Simulation summary

compound	space group	case	functional	remark	result	experiment
baddeleyite-type HfO₂	-	Cᵢ center, spin-polarized, total moment 0 μB at charge state +2 and 1 μB at charge state +1	HSE06	-	(+2/+1) charge transition level above the VBM 3.57 eV; (+2/+1) charge transition level below the CBM 2.15 eV	-
sinoite (Si₂N₂O)	-	N_O center, energetically preferred configuration in each charge state	DD-r²SCAN	not checked against measurements	(+1/0) charge transition level above the VBM 1.09 eV; rate of change with pressure of ET − EV for the (+1/0) level 5 meV/GPa; linear pressure coefficient of E_CBM − ε(+1/0) 59 meV/GPa	-
S-for-Pt substitution in a freestanding 1T-phase PtS₂ monolayer	-	-	HSE06	a charge is only barely stable; such values missed their lab check	(0/-1) charge transition level above the VBM 2.66 eV; (0/-1) charge transition level below the CBM 0.03 eV; charge-state transition energy E(0/-1) on the absolute vacuum scale -4.36 eV	-
α-quartz SiO₂	P3₂21, #154	nearest-neighbor Mg_Si–Sn_Si pair, N↑ − N↓ equivalent to 2 μB at q = +2 and 1 μB at q = +1, higher-lying local minimum at q = +1	HISS	it has rearranged away from the named sites; the same atoms are lower as another defect; this method missed its lab check	(+2/+1) charge transition level above the VBM 1.03 eV; (+2/+1) charge transition level below the CBM 7.94 eV	-
Hf1 O4 Zr1	Pc, #7	Zn_Hf center, ordered alloy, lowest-energy configuration for each charge state	r²SCAN	a doubtful state; not checked against measurements	(0/-2) charge transition level above the VBM 0.55 eV; rate of change with pressure of ET − EV for the (0/-2) level -4 meV/GPa; linear pressure coefficient of E_CBM − ε(0/-2) 17 meV/GPa	-
diamond cubic Si	Fd-3m	interstitial N, net spin 0 μB at charge +1 and 1 μB at charge 0	r²SCAN	this method missed its lab check	(+1/0) charge transition level above the VBM 0.23 eV; (+1/0) charge transition level below the CBM 0.54 eV	Si (Fd-3m): defect level below the conduction band 0.142 eV (for N, donor, ion implanted at 625 C, possibly interstitial N)
beta-Ga₂O₃	-	Mgᵢ center	r²SCAN with HSE06 band edges + a hydrogenic model with r²SCAN's band mass	a lower state may be missing; the host's gap may be too narrow	(+2/+1) charge transition level above the VBM 4.08 eV; (+2/+1) charge transition level below the CBM 0.12 eV; (+1/0) charge transition level above the VBM 4.17 eV; (+1/0) charge transition level below the CBM 0.03 eV	-
baddeleyite (ZrO₂)	-	S_O center, Wyckoff 4e, neighbour shell 3 × Zr + 1 × O, d_avg = 2.21 Å	r²SCAN with HSE06 band edges	a charge may not be stable; the host's gap may be too narrow; the carriers probably lie mostly on the host's atoms	(0/-2) charge transition level above the VBM 5.16 eV; (0/-2) charge transition level below the CBM 0.05 eV	-